First-principles data

- CuGaTeS (space group Cc): HSE06 hybrid DFT high-frequency dielectric constant 8.19, index of refraction 2.86, birefringence Δn 0.038, reflectivity below the band gap 0.232, electronic polarizability volume 15.2 Å³ per formula unit
- Ag2ZnSiSe4 (space group I-4): HSE06 hybrid DFT high-frequency dielectric constant 6.46, index of refraction 2.54, birefringence Δn 0.055, reflectivity below the band gap 0.190, electronic polarizability volume 29.7 Å³ per formula unit